DFT results

According to r2SCAN, CdGeTeO$_6$ (space group P-31c) has an average electron effective mass of 0.28 m_0.
At the PBEsol level, Zn$_2$CdMg$_2$S$_5$ (space group I-4m2) shows an average electron effective mass of 0.20 m_0.